Calculations on LiSr2BiSe (space group P63/mmc) with DFT-r2SCAN yield a bulk elastic modulus of 37 GPa.

Calculations on the point defect He_i in LaCuAsO (space group P4/nmm) with DFT-r2SCAN (remark: in a cell of 16 atoms) yield a binding energy of a single interstitial He atom of -1.37 eV and a change in cell volume induced by one extra helium atom of 8.3 Å3.

Calculations on AcGe3 (space group R-3m) with DFT-r2SCAN yield an E_f of -0.41 eV/atom.

With derived from a search for surface states (r2SCAN), we obtain for BaMg3Ga2Ge2O10Cl2 (space group C2) a semilocal Eg(surface)/Eg(bulk) of 95 %.